First-principles data

Task: estimate the PET-OMAD-S (machine-learned potential) result for TaTi4C5 (space group I4/m, tetragonal).
Answer: elastic stiffness c44 141.1 GPa, Hill-averaged Poisson ratio 0.230, longitudinal acoustic velocity (polycrystalline average) 8.255 km/s, aggregate shear-wave velocity V_S 4.886 km/s and Debye temperature Θ_D from the average sound velocity 745.5 K

Task: estimate the SevenNet-l3i5 (machine-learned potential) result for Ti4WNi3 (space group P4/mmm, tetragonal) (remark: doubtful: it relaxed to a cell whose proportions differ from the given one's by over 8%).
Answer: elastic stiffness c44 33.74 GPa, Hill-averaged Poisson ratio 0.427, longitudinal acoustic velocity (polycrystalline average) 5.027 km/s, aggregate shear-wave velocity V_S 1.791 km/s and Debye temperature Θ_D from the average sound velocity 250.2 K

Task: estimate the PBEsol result for LiPbNO (space group R3m, rhombohedral).
Answer: elastic stiffness c44 19.16 GPa, Hill-averaged Poisson ratio 0.312, longitudinal acoustic velocity (polycrystalline average) 3.949 km/s, aggregate shear-wave velocity V_S 2.062 km/s and Debye temperature Θ_D from the average sound velocity 281.5 K

Task: estimate the N12 result for VTa2Mo (space group P4/mmm, tetragonal).
Answer: elastic stiffness c44 -0.20 GPa

Q: What does PBEsol give for NiAu2 (space group I4/mmm, tetragonal)?
A: The elastic stiffness c44 is 73.68 GPa, the Hill-averaged Poisson ratio is 0.407, the longitudinal acoustic velocity (polycrystalline average) is 3.731 km/s, the aggregate shear-wave velocity V_S is 1.474 km/s and the Debye temperature Θ_D from the average sound velocity is 202.6 K.

Q: What does PET-OMat-S (machine-learned potential) give for Ag4TiS4 (space group I-42m, tetragonal)?
A: The elastic stiffness c44 is 11.34 GPa, the Γ-point frequency of the computational cell's topmost phonon branch is 363.5 cm⁻¹, the Hill-averaged Poisson ratio is 0.342, the longitudinal acoustic velocity (polycrystalline average) is 3.618 km/s, the aggregate shear-wave velocity V_S is 1.775 km/s and the Debye temperature Θ_D from the average sound velocity is 210.1 K.

Task: estimate the PET-OMAD-S (machine-learned potential) result for VGeSi (space group I4mm, tetragonal).
Answer: elastic stiffness c44 154.9 GPa, Hill-averaged Poisson ratio 0.208, longitudinal acoustic velocity (polycrystalline average) 7.035 km/s, aggregate shear-wave velocity V_S 4.273 km/s and Debye temperature Θ_D from the average sound velocity 592.5 K

Q: What does MACE-MPA-0 (machine-learned potential) give for KAuO (space group I4/mmm, tetragonal)?
A: The elastic stiffness c44 is 9.32 GPa, the Hill-averaged Poisson ratio is 0.295, the longitudinal acoustic velocity (polycrystalline average) is 2.945 km/s, the aggregate shear-wave velocity V_S is 1.589 km/s and the Debye temperature Θ_D from the average sound velocity is 184.3 K.

Q: What does PET-MAD-S 1.6+D3(BJ) (machine-learned potential) give for Al7As3Sb4 (space group R3m)?
A: The elastic stiffness c44 is 29.98 GPa, the Hill-averaged Poisson ratio is 0.264, the H_V (empirical estimate) is 4.961 GPa, the longitudinal acoustic velocity (polycrystalline average) is 5.014 km/s, the aggregate shear-wave velocity V_S is 2.838 km/s and the Debye temperature Θ_D from the average sound velocity is 316.4 K.

Task: estimate the SevenNet-l3i5 (machine-learned potential) result for In2GaAl2N5 (space group I-4m2, tetragonal).
Answer: elastic stiffness c44 103.9 GPa, Hill-averaged Poisson ratio 0.292, H_V (empirical estimate) 11.37 GPa, longitudinal acoustic velocity (polycrystalline average) 6.856 km/s, aggregate shear-wave velocity V_S 3.713 km/s and Debye temperature Θ_D from the average sound velocity 526.4 K

Task: estimate the EAM (force field) result for Ni5Ag (space group P4/mmm).
Answer: elastic stiffness c44 69.03 GPa, Hill-averaged Poisson ratio 0.324, longitudinal acoustic velocity (polycrystalline average) 4.706 km/s, aggregate shear-wave velocity V_S 2.404 km/s and Debye temperature Θ_D from the average sound velocity 348.9 K

Q: What does rVV10 give for TiVBr6 (space group P-31m, trigonal)?
A: The elastic stiffness c44 is 4.09 GPa, the Γ-point frequency of the computational cell's topmost phonon branch is 281.0 cm⁻¹, the largest on-site spin moment is 2.186 μB and the Hill-averaged Poisson ratio is 0.287.

Q: What does HISS give for TiAg2 (space group P4/nmm, tetragonal)?
A: The elastic stiffness c44 is 48.76 GPa, the Hill-averaged Poisson ratio is 0.312, the longitudinal acoustic velocity (polycrystalline average) is 4.349 km/s, the aggregate shear-wave velocity V_S is 2.272 km/s and the Debye temperature Θ_D from the average sound velocity is 291.7 K.

Q: What does PET-OMat-S (machine-learned potential) give for NiAuCd2 (space group R3m, rhombohedral)?
A: The elastic stiffness c44 is 18.00 GPa, the Hill-averaged Poisson ratio is 0.396, the longitudinal acoustic velocity (polycrystalline average) is 3.106 km/s, the aggregate shear-wave velocity V_S is 1.287 km/s and the Debye temperature Θ_D from the average sound velocity is 165.8 K.

Task: estimate the PBEsol result for TiNiGe half-Heusler.
Answer: elastic stiffness c44 99.92 GPa, Hill-averaged Poisson ratio 0.262, longitudinal acoustic velocity (polycrystalline average) 6.421 km/s, aggregate shear-wave velocity V_S 3.644 km/s and Debye temperature Θ_D from the average sound velocity 493.9 K

Task: estimate the PET-OMat-S (machine-learned potential) result for MgYAg2Si2 (space group P-3m1, trigonal).
Answer: elastic stiffness c44 26.30 GPa, Hill-averaged Poisson ratio 0.327, longitudinal acoustic velocity (polycrystalline average) 4.630 km/s, aggregate shear-wave velocity V_S 2.347 km/s and Debye temperature Θ_D from the average sound velocity 293.6 K

Task: estimate the LDA result for LiCa4Ga3N6 (space group Im-3m, cubic).
Answer: elastic stiffness c44 31.48 GPa, Hill-averaged Poisson ratio 0.287, longitudinal acoustic velocity (polycrystalline average) 5.906 km/s, aggregate shear-wave velocity V_S 3.226 km/s and Debye temperature Θ_D from the average sound velocity 434.2 K

Task: estimate the PET-MAD-S 1.6 (machine-learned potential) result for KCdYF6 (space group P312, trigonal).
Answer: elastic stiffness c44 13.39 GPa, Hill-averaged Poisson ratio 0.326, longitudinal acoustic velocity (polycrystalline average) 3.438 km/s, aggregate shear-wave velocity V_S 1.748 km/s and Debye temperature Θ_D from the average sound velocity 221.2 K

Task: estimate the PET-OMat-S (machine-learned potential) result for CaVPt2Sn (space group I-4m2, tetragonal).
Answer: elastic stiffness c44 24.78 GPa, Hill-averaged Poisson ratio 0.388, longitudinal acoustic velocity (polycrystalline average) 3.615 km/s, aggregate shear-wave velocity V_S 1.544 km/s and Debye temperature Θ_D from the average sound velocity 188.8 K

Q: What does PET-MAD-S 1.6 (machine-learned potential) give for Al4P3Bi (space group R3m, rhombohedral)?
A: The elastic stiffness c44 is 33.78 GPa, the Hill-averaged Poisson ratio is 0.275, the longitudinal acoustic velocity (polycrystalline average) is 5.648 km/s, the aggregate shear-wave velocity V_S is 3.144 km/s and the Debye temperature Θ_D from the average sound velocity is 366.6 K.

Task: estimate the PET-MAD-S 1.6+D3(BJ) (machine-learned potential) result for ScInN2 (space group I4_1/amd, tetragonal).
Answer: elastic stiffness c44 144.7 GPa, Hill-averaged Poisson ratio 0.244, longitudinal acoustic velocity (polycrystalline average) 7.438 km/s, aggregate shear-wave velocity V_S 4.329 km/s and Debye temperature Θ_D from the average sound velocity 627.9 K

Task: estimate the PET-OMat-S (machine-learned potential) result for CuNi2AuN (space group P4/mmm, tetragonal).
Answer: elastic stiffness c44 52.24 GPa, Hill-averaged Poisson ratio 0.347, longitudinal acoustic velocity (polycrystalline average) 4.870 km/s, aggregate shear-wave velocity V_S 2.357 km/s and Debye temperature Θ_D from the average sound velocity 349.5 K

Q: What does PET-OMAD-S (machine-learned potential) give for KCu3SSe (space group P3m1, trigonal)?
A: The elastic stiffness c44 is 13.42 GPa, the Hill-averaged Poisson ratio is 0.247, the longitudinal acoustic velocity (polycrystalline average) is 2.824 km/s, the aggregate shear-wave velocity V_S is 1.637 km/s and the Debye temperature Θ_D from the average sound velocity is 188.2 K.

Q: What does MACE-MPA-0 (machine-learned potential) give for AgCdAsO4 (space group I-4)?
A: The elastic stiffness c44 is 13.40 GPa and the Hill-averaged Poisson ratio is 0.335.